DFT results

According to a photodiode's simulation (drift-diffusion from r2SCAN and HSE06, with an input set by hand), orthorhombic B2Ba3N4 in P212121 (wavelength: 355, thickness: 2000, diameter: 50, bias: 3, gap: HSE06, bands: semilocal, hole mobility: 3) (remark: with an input set by hand; for evenly absorbed light, since the calculation absorbs none) has a photodiode bandwidth of 0.30 GHz and a saturation current density of 104.3 A/cm².
According to a photodiode's simulation (drift-diffusion, with HSE06's gap and AMSET on r2SCAN's bands), tetragonal CuGaMg2Se4 in I-42m has a photodiode bandwidth of 23.27 GHz, a bandwidth-efficiency product of 23.27 GHz, a saturation current density of 1590.4 A/cm² and a quantum efficiency at 213 nm of 100 %.
According to a photodiode's simulation (drift-diffusion, with HSE06's gap and carriers and r2SCAN+rVV10's spectrum), InAsSe in Pm (wavelength: 850, thickness: 600, diameter: 5, bias: 1.2, gap: HSE06, bands: hse06) (remark: for evenly absorbed light, since the calculation absorbs none) has a photodiode bandwidth of 10.97 GHz and a saturation current density of 3017.2 A/cm².
According to a photodiode's simulation (drift-diffusion, with HSE06's gap and AMSET on r2SCAN's bands), monoclinic RuSSb in P21/c has a photodiode bandwidth of 3.39 GHz, a bandwidth-efficiency product of 3.39 GHz, a saturation current density of 335.8 A/cm² and a quantum efficiency at 355 nm of 100 %.
According to a photodiode's simulation (drift-diffusion, with HSE06's gap and AMSET on r2SCAN's bands), orthorhombic Ga2S4Sr in Cccm has a photodiode bandwidth of 6.47 GHz, a bandwidth-efficiency product of 6.47 GHz, a saturation current density of 545.0 A/cm² and a quantum efficiency at 213 nm of 100 %.
At the a photodiode's simulation (drift-diffusion, with HSE06's gap and AMSET on r2SCAN's bands) level, monoclinic Na2O3Zn2 in P21/c shows a photodiode bandwidth of 2.86 GHz, a bandwidth-efficiency product of 2.86 GHz, a saturation current density of 331.7 A/cm² and a quantum efficiency at 193 nm of 100 %.
According to a photodiode's simulation (drift-diffusion, with HSE06's gap and carriers and r2SCAN+rVV10's spectrum), cubic RhSSb in P213 (remark: for evenly absorbed light, since the calculation absorbs none) has a photodiode bandwidth of 2.51 GHz and a saturation current density of 666.0 A/cm².
According to a photodiode's simulation (drift-diffusion, with HSE06's gap and AMSET on r2SCAN's bands), tetragonal Al2Ca3O6 in I4/mmm has a photodiode bandwidth of 2.09 GHz, a bandwidth-efficiency product of 2.09 GHz, a saturation current density of 223.6 A/cm² and a quantum efficiency at 193 nm of 100 %.
According to a photodiode's simulation (drift-diffusion, with HSE06's gap and AMSET on r2SCAN's bands), orthorhombic Al2CaSe4 in Cccm has a photodiode bandwidth of 5.56 GHz, a bandwidth-efficiency product of 5.56 GHz, a saturation current density of 561.0 A/cm² and a quantum efficiency at 213 nm of 100 %.
According to a photodiode's simulation (drift-diffusion, with HSE06's gap and carriers and r2SCAN's spectrum), orthorhombic BeGeN2 in Pna21 (remark: for evenly absorbed light, since the calculation absorbs none) has a photodiode bandwidth of 67.08 GHz and a saturation current density of 44738.0 A/cm².
At the a photodiode's simulation (drift-diffusion, with HSE06's gap and AMSET on r2SCAN's bands) level, trigonal ordered Mg0.2Zn0.8Te in P3m1 shows a photodiode bandwidth of 22.98 GHz, a bandwidth-efficiency product of 22.98 GHz, a saturation current density of 1828.7 A/cm² and a quantum efficiency at 213 nm of 100 %.
According to a photodiode's simulation (drift-diffusion, with HSE06's gap and AMSET on r2SCAN's bands), rhombohedral InSe3Y in R3m has a photodiode bandwidth of 4.17 GHz, a bandwidth-efficiency product of 4.14 GHz, a saturation current density of 458.4 A/cm² and a quantum efficiency at 670 nm of 99 %.